SbMe3 adsorbed on α-cristobalite SiO2(101) with 4.9 single silanols per nm² (coverage 0.61 per nm², intact) was studied in RPBE-D3//r2SCAN+rVV10 (remark: the same calculation in r2SCAN+rVV10 missed its lab check), where its adsorption energy, defined as E(adsorbate/surface) − E(surface) − E(free adsorbate) equals -0.45 eV.
Within r2SCAN, an O atom (bonded to 1 In and 2 Ga; 2.84 Å from the defect) at interstitial H (charge -1; as H on metal; nearest metals Ga at 1.8 Å, In at 2.0 Å, Ga at 2.8 Å, Ga at 3.0 Å and Ga at 3.2 Å) in a-InGaZnO (In:Ga:Zn = 2:3:1) (remark: not checked against measurements; a learned potential made the glass; usually not the lowest form at this charge; without the cell's charged background, about 0.2 eV higher per unit of positive charge; with the core hole its sign may differ) is found to have an O 1s binding energy shift without final-state effects, relative to the O average in the defect-free film of 0.03 eV and an initial-state O 1s core-level binding energy shift relative to the same atom in the defect-free structure of -0.24 eV.
Within ωB97M-V/SMD//B3LYP-D4 with no outer waters, the aqueous equilibrium [Co(H2O)6]³⁺ + C6H5N3 ⇌ [Co(C6H5N3)(H2O)5]³⁺ + H2O (ligand, in any protonation state: benzotriazole) (remark: this method missed its lab check; the method's mean absolute error on like measurements is 8.1 log units) is found to have a log10 of the association constant at 25 °C of 5.5 and a standard reaction free energy ΔG° at 25 °C of -31.2 kJ mol⁻¹.
Within ωB97M-V//ωB97X-D3(BJ), the gas-phase dissociative ionization e⁻ + SiMe3(NEt2) → SiMe2(NEt2) + CH3⁺ + 2 e⁻ (remark: not checked against measurements) is found to have a thermochemical reaction threshold ΔE(0 K) of 13.68 eV.
Within r2SCAN, an O atom (bonded to 3 In and 1 Zn at 2.05 to 2.24 Å) in a-InGaZnO (In:Ga:Zn = 2:1:1) (quenched, defect-free, sample ID 2) (remark: such values missed their lab check; a learned potential made the glass) is found to have a ¹⁷O quadrupole coupling constant (C_Q) of -2.50 MHz and a quadrupolar asymmetry of 0.56.
The palladium interstitial (Pdᵢ) in ferroelectric orthorhombic ZrO₂ was studied in HSE06 (remark: a further charge may be stable; a lower state may be missing; this method missed its lab check), where its highest stable charge state equals 4 e and its lowest stable charge state equals 0.00 e.
gaseous LaCl3(AsH3) (name: (arsine)trichlorolanthanum) was studied in ωB97M-V without VV10//ωB97X-D3(BJ) (remark: not checked against measurements), where its static electronic polarizability (αxx + αyy + αzz)/3 equals 17.9 Å3.
Within r2SCAN, O on C's site at the Si core of the basal 90° Shockley partial in SiC (space group P63mc) (4H polytype, Burgers vector 1/3⟨1-100⟩, line along ⟨11-20⟩, glide plane (0001), core structure: glide set, with the double-period reconstruction, one defect per 12.3 Å of line) (remark: this method missed its lab check in Si) is found to have an Eb to the dislocation (Eb > 0 attractive), EF − E_VBM = 0.48 eV of 0.85 eV and an Eb to the dislocation (Eb > 0 attractive), EF − E_VBM = 2.4 eV of 2.20 eV.
the reaction SiBr* → Br* + Si* on Si-terminated C49-TiSi2(021) (axes a < c < b) was studied in rev-vdW-DF2, where its Si-Br separation at the saddle point for the dissociating bond equals 2.79 angstrom, its transition-state imaginary-mode wavenumber with immobile slab atoms, sign dropped equals 50 cm⁻¹, its net Bader charge of the adsorbate at the transition state equals -0.59 e and its ΔZPE‡ (forward) equals -0.01 eV.
Within B2GP-PLYP-D3(BJ)//ωB97X-D3(BJ), gaseous GeCl3(NSi2H6) (name: trichloro(disilylamino)germane) (remark: not checked against measurements) is found to have an IP_vert of 10.16 eV, an IE_ad of 9.49 eV, a vertical electron affinity of 0.15 eV, an electron affinity E(optimized neutral) − E(optimized anion) of 1.60 eV and a vertical electron detachment energy of the anion of 3.48 eV.
Na₅Sn₂ (space group R3̄m) (DFT-r2SCAN optimised crystal structure) was studied in r2SCAN + SOC + Boltzmann transport with a constant mean free path (remark: the same calculation in r2SCAN missed its lab check; a component's sign depends on the scattering that is assumed), where its ordinary low-field Hall coefficient RH for B ∥ a at 295 K (negative for electrons) equals 11.1 ×10⁻¹⁰ m³/C, its normal Hall coefficient at 295 K in a weak magnetic field parallel to c (negative for n-type conduction) equals -0.123 ×10⁻¹⁰ m³/C and its orientation-averaged normal Hall coefficient at 295 K (low field, negative for n-type conduction) equals 7.37 ×10⁻¹⁰ m³/C.
Within RPBE//rev-vdW-DF2, CH₂C* → CHC* + H* on Ir(111) (remark: not checked against measurements) is found to have a reaction energy at infinite separation of the adsorbed species of 0.75 eV.